[Boltzmann equation in r2SCAN] scandium indium sulfide (ScIn3S6) (space group I4_1/amd, #141), temperature: 300: mean lattice thermal conductivity at 300 K by the Boltzmann equation in r2SCAN = 2.25 W/(m K), lattice thermal conductivity in r2SCAN at 300 K in the worst direction = 2.25 W/(m K), ratio of the best direction's lattice thermal conductivity to the worst's at 300 K by the Boltzmann equation in r2SCAN = 1.00, mean width of the phonons, as a share of their frequency, at 300 K by the Boltzmann equation in r2SCAN = 2.69 %, share of the lattice thermal conductivity that is tunnelling between modes at 300 K by the Boltzmann equation in r2SCAN = 13.21 %
[Boltzmann equation in r2SCAN] gallium aluminum phosphide (GaAl2P3) (space group Imm2, #44), temperature: 300, grain: 20: mean lattice thermal conductivity at 300 K by the Boltzmann equation in r2SCAN = 45.30 W/(m K), lattice thermal conductivity in its worst direction at 300 K by the Boltzmann equation in r2SCAN = 41.18 W/(m K), ratio of the best direction's lattice thermal conductivity to the worst's at 300 K by the Boltzmann equation in r2SCAN = 1.29, mean width of the phonons, as a share of their frequency, at 300 K by the Boltzmann equation in r2SCAN = 0.40 %, share of the lattice thermal conductivity that is tunnelling between modes at 300 K by the Boltzmann equation in r2SCAN = 0.21 %, mean lattice thermal conductivity in r2SCAN at 300 K in grains of 20 nm = 6.64 W/(m K)
[Boltzmann equation in r2SCAN+rVV10] aluminium arsenite (space group Pnma, #62), temperature: 300: mean lattice thermal conductivity at 300 K by the Boltzmann equation in r2SCAN = 6.68 W/(m K), lattice thermal conductivity in r2SCAN with dispersion forces at 300 K in the worst direction = 6.27 W/(m K), ratio of the lattice thermal conductivity in r2SCAN with dispersion forces at 300 K in the best direction to that in the worst = 1.11, mean width of the phonons, as a share of their frequency, in r2SCAN with dispersion forces at 300 K = 2.5 %, share of the lattice thermal conductivity that is tunnelling between modes at 300 K by the Boltzmann equation in r2SCAN = 9.31 %
[Boltzmann equation in r2SCAN] lead titanium oxide (PbTi2O6) (space group Pbcn, #60), temperature: 300: mean lattice thermal conductivity at 300 K by the Boltzmann equation in r2SCAN = 3.96 W/(m K), lattice thermal conductivity in r2SCAN at 300 K in the worst direction = 3.09 W/(m K), ratio of the best direction's lattice thermal conductivity to the worst's at 300 K by the Boltzmann equation in r2SCAN = 1.47, mean width of the phonons, as a share of their frequency, at 300 K by the Boltzmann equation in r2SCAN = 2.74 %, share of the lattice thermal conductivity that is tunnelling between modes at 300 K by the Boltzmann equation in r2SCAN = 18.64 %
[Boltzmann equation in r2SCAN] hafnium zirconium nitride (Hf2ZrN4) (space group C2/m, #12), temperature: 300: mean lattice thermal conductivity at 300 K by the Boltzmann equation in r2SCAN = 12.31 W/(m K), lattice thermal conductivity in its worst direction at 300 K by the Boltzmann equation in r2SCAN = 9.15 W/(m K), ratio of the best direction's lattice thermal conductivity to the worst's at 300 K by the Boltzmann equation in r2SCAN = 1.83, mean width of the phonons, as a share of their frequency, at 300 K by the Boltzmann equation in r2SCAN = 1.64 %, share of the lattice thermal conductivity that is tunnelling between modes at 300 K by the Boltzmann equation in r2SCAN = 2.31 %
[Boltzmann equation in r2SCAN+rVV10] silver gallium tin sulfide (AgGaSnS4) (space group I-4, #82), temperature: 300: mean lattice thermal conductivity at 300 K by the Boltzmann equation in r2SCAN = 3.75 W/(m K), lattice thermal conductivity in r2SCAN with dispersion forces at 300 K in the worst direction = 1.48 W/(m K), ratio of the lattice thermal conductivity in r2SCAN with dispersion forces at 300 K in the best direction to that in the worst = 3.31, mean width of the phonons, as a share of their frequency, in r2SCAN with dispersion forces at 300 K = 2.4 %, share of the lattice thermal conductivity that is tunnelling between modes at 300 K by the Boltzmann equation in r2SCAN = 3.44 %
[Boltzmann equation in r2SCAN] Sc2SeS2 (space group Fddd, #70), temperature: 300: mean lattice thermal conductivity at 300 K by the Boltzmann equation in r2SCAN = 5.06 W/(m K), lattice thermal conductivity in its worst direction at 300 K by the Boltzmann equation in r2SCAN = 4.74 W/(m K), ratio of the best direction's lattice thermal conductivity to the worst's at 300 K by the Boltzmann equation in r2SCAN = 1.13, mean width of the phonons, as a share of their frequency, in r2SCAN at 300 K = 1.2 %, share of the lattice thermal conductivity that is tunnelling between modes in r2SCAN at 300 K = 6.42 %
[Boltzmann equation in r2SCAN+D3] zirconium vanadium chloride (ZrVCl6) (space group P-31c, #163), temperature: 300 (remark: without scattering by spins): mean lattice thermal conductivity at 300 K by the Boltzmann equation in r2SCAN = 2.27 W/(m K), lattice thermal conductivity in its worst direction at 300 K by the Boltzmann equation in r2SCAN = 0.70 W/(m K), ratio of the best direction's lattice thermal conductivity to the worst's at 300 K by the Boltzmann equation in r2SCAN = 4.36
[Boltzmann equation in r2SCAN+rVV10] Cd4TeSe3 (space group I-42m, #121), temperature: 300: mean lattice thermal conductivity at 300 K by the Boltzmann equation in r2SCAN = 3.86 W/(m K), lattice thermal conductivity in its worst direction at 300 K by the Boltzmann equation in r2SCAN = 3.84 W/(m K), ratio of the best direction's lattice thermal conductivity to the worst's at 300 K by the Boltzmann equation in r2SCAN = 1.01, mean width of the phonons, as a share of their frequency, at 300 K by the Boltzmann equation in r2SCAN = 2.94 %, share of the lattice thermal conductivity that is tunnelling between modes at 300 K by the Boltzmann equation in r2SCAN = 3.44 %
[Boltzmann equation in r2SCAN+rVV10] magnesium cadmium telluride (Mg2CdTe3) (space group Imm2, #44), temperature: 300: mean lattice thermal conductivity at 300 K by the Boltzmann equation in r2SCAN = 5.39 W/(m K), lattice thermal conductivity in its worst direction at 300 K by the Boltzmann equation in r2SCAN = 4.99 W/(m K), ratio of the best direction's lattice thermal conductivity to the worst's at 300 K by the Boltzmann equation in r2SCAN = 1.24, mean width of the phonons, as a share of their frequency, in r2SCAN with dispersion forces at 300 K = 1.2 %, share of the lattice thermal conductivity that is tunnelling between modes in r2SCAN with dispersion forces at 300 K = 1.00 %
[Boltzmann equation in r2SCAN] TiGeO4 (space group I41md), temperature: 300: mean lattice thermal conductivity at 300 K by the Boltzmann equation in r2SCAN = 7.55 W/(m K), lattice thermal conductivity in r2SCAN at 300 K in the worst direction = 7.00 W/(m K), ratio of the best direction's lattice thermal conductivity to the worst's at 300 K by the Boltzmann equation in r2SCAN = 1.11, mean width of the phonons, as a share of their frequency, at 300 K by the Boltzmann equation in r2SCAN = 3.98 %, share of the lattice thermal conductivity that is tunnelling between modes at 300 K by the Boltzmann equation in r2SCAN = 13.27 %
[Boltzmann equation in r2SCAN] thorium titanium oxide (ThTiO4) (space group I4_1/a, #88), temperature: 300: mean lattice thermal conductivity at 300 K by the Boltzmann equation in r2SCAN = 5.35 W/(m K), lattice thermal conductivity in r2SCAN at 300 K in the worst direction = 5.31 W/(m K), ratio of the best direction's lattice thermal conductivity to the worst's at 300 K by the Boltzmann equation in r2SCAN = 1.02, mean width of the phonons, as a share of their frequency, at 300 K by the Boltzmann equation in r2SCAN = 2.18 %, share of the lattice thermal conductivity that is tunnelling between modes at 300 K by the Boltzmann equation in r2SCAN = 7.24 %
[Boltzmann equation in r2SCAN] Cd5SeS4 (space group Cmc2_1, #36), temperature: 300: mean lattice thermal conductivity at 300 K by the Boltzmann equation in r2SCAN = 6.79 W/(m K), lattice thermal conductivity in its worst direction at 300 K by the Boltzmann equation in r2SCAN = 6.13 W/(m K), ratio of the best direction's lattice thermal conductivity to the worst's at 300 K by the Boltzmann equation in r2SCAN = 1.30, mean width of the phonons, as a share of their frequency, in r2SCAN at 300 K = 1.4 %